With SOGGA11, we obtain for a Ni-for-Cr substitution (site 2 of 3) in Cr₂Se₃ [P3̄1c, no. 163] (sublattice concentration 1/16) (remark: doubtful) a density of states within about 0.4 eV of the Fermi level of 0.472 states/eV per atom, a net spin moment of the cell of 42.06 μB and a largest spin moment on one atom of 2.877 μB.
Calculations on a Ge-for-Co substitution in TaCo₂Al [Fm3̄m, no. 225] (sublattice concentration 1/16) with DFT (r2SCAN) yield a density of states within about 0.4 eV of the Fermi level of 0.181 states/eV per atom, a spin polarisation near the Fermi level of 79.34 %, a net spin moment of the cell of 17 μB and a largest spin moment on one atom of 1.254 μB.
With DFT (r2SCAN), we obtain for a Li-for-Mn substitution in orthorhombic MnAl₆ (sublattice concentration 1/4) a density of states within about 0.4 eV of the Fermi level of 0.342 states/eV per atom.
With rVV10, we obtain for a neutral missing Se atom (site 3 of 7) in Hf₂Ta₂Se₇Te [Pm, no. 6] (simulation box of 24 atoms) a density of states within about 0.4 eV of the Fermi level of 0.357 states/eV per atom.
Calculations on WAl₅ [C2/c, no. 15] with hybrid DFT (HSE06) yield a density of states within about 0.4 eV of the Fermi level of 0.221 states/eV per atom.
With DFT (PBEsol), we obtain for an Ag-for-Pd substitution (site 3 of 3) in Pd₈SbP₂ [C2/m, no. 12] (6.25% Ag substitution) a density of states within about 0.4 eV of the Fermi level of 0.374 states/eV per atom.
Calculations on neutral Rh on the Ti site (next to 8 Ti) in Ti₅Rh₃ [Im3̄m, no. 229] (simulation box of 32 atoms) with OFR2 yield a density of states within about 0.4 eV of the Fermi level of 1.031 states/eV per atom.
Calculations on a Sb-for-Si substitution in Y₂Cr₂CSi₂ [C2/m, no. 12] (sublattice concentration 1/8) with hybrid DFT (HSE06) yield a density of states within about 0.4 eV of the Fermi level of 0.338 states/eV per atom.
With DFT (r2SCAN), we obtain for neutral Ga on the Cr site in CrRh₆Ga [P4/mmm, no. 123] (simulation box of 32 atoms) a density of states within about 0.4 eV of the Fermi level of 0.937 states/eV per atom, a spin polarisation near the Fermi level of 15.59 %, a net spin moment of the cell of 3.588 μB and a largest spin moment on one atom of 2.392 μB.
Calculations on NaBa2Ta3O9 [P-3m1] with rev-vdW-DF2 yield a density of states within about 0.4 eV of the Fermi level of 0.196 states/eV per atom.
Calculations on a vanadium-for-Ta substitution in TaMoN [P4/nmm, no. 129] (sublattice concentration 1/8) with DFT (r2SCAN) yield a density of states within about 0.4 eV of the Fermi level of 0.295 states/eV per atom.
Calculations on a neutral missing Ti atom in orthorhombic TiNiSi (simulation box of 24 atoms) with r2SCAN+rVV10 yield a density of states within about 0.4 eV of the Fermi level of 0.627 states/eV per atom.
Calculations on Mg₆BiSbN [F4̄3m, no. 216] with hybrid DFT (HSE06) yield a density of states within about 0.4 eV of the Fermi level of 0.346 states/eV per atom and an energy of mixing from Mg6Bi2N and Mg6Sb2N in the Fm-3m structure of 3.436 meV/atom.
Calculations on a neutral Rh vacancy in YRhPtSi2 [I-4m2] (25-atom cell) with DFT (PBEsol) yield a density of states within about 0.4 eV of the Fermi level of 0.453 states/eV per atom.
Calculations on a Ta-for-Ti substitution in epsilon-Ti₂N [P4₂/mnm, no. 136] (sublattice concentration 1/16) with vdW-DF3-opt1 yield a density of states within about 0.4 eV of the Fermi level of 0.504 states/eV per atom.
With MS-B86bl, we obtain for a Nb-for-Hf substitution in HfCr₂Al₅ [C2/m, no. 12] (sublattice concentration 1/4) a density of states within about 0.4 eV of the Fermi level of 0.438 states/eV per atom, a spin polarisation near the Fermi level of -20.29 %, a net spin moment of the cell of 25.32 μB and a largest spin moment on one atom of 3.145 μB.
Calculations on a neutral Ti interstitial in Ti5Te8 [C2/m] (26-atom cell) with DFT (PBEsol) yield a density of states within about 0.4 eV of the Fermi level of 0.848 states/eV per atom.
With r2SCAN+rVV10, we obtain for MgTiZn₂ [P4/mmm, no. 123] a density of states within about 0.4 eV of the Fermi level of 0.521 states/eV per atom.
Calculations on a Co-for-Pd substitution in PdAu₃ [P6₃/mmc, no. 194] (sublattice concentration 1/6) with MS-B86bl yield a density of states within about 0.4 eV of the Fermi level of 0.392 states/eV per atom, a spin polarisation near the Fermi level of -9.23 %, a net spin moment of the cell of 2.173 μB and a largest spin moment on one atom of 2.029 μB.
With DFT (PBEsol), we obtain for a neutral missing Nb atom in Hf₃Ta₂NbN₆ [P3m1, no. 156] (simulation box of 48 atoms) a density of states within about 0.4 eV of the Fermi level of 0.273 states/eV per atom.
With hybrid DFT (HSE06), we obtain for a neutral Ge interstitial in La3AgAl3Ge2 [P31m] (27-atom cell) a density of states within about 0.4 eV of the Fermi level of 0.329 states/eV per atom.
Calculations on Ba₂LaCu₃O₇ [P4mm, no. 99] with optB88-vdW yield a density of states within about 0.4 eV of the Fermi level of 0.382 states/eV per atom.
With DFT (r2SCAN), we obtain for a neutral Ca vacancy in Ca2Ir3Si [R-3m] (24-atom cell) a density of states within about 0.4 eV of the Fermi level of 0.697 states/eV per atom.
Calculations on a Pt-for-Pd substitution (site 4 of 5) in TaFePd₁₄ [P4/mmm, no. 123] (sublattice concentration 1/28) with HSE03 yield a density of states within about 0.4 eV of the Fermi level of 0.603 states/eV per atom, a spin polarisation near the Fermi level of -26.52 %, a net spin moment of the cell of 10.43 μB and a largest spin moment on one atom of 3.844 μB.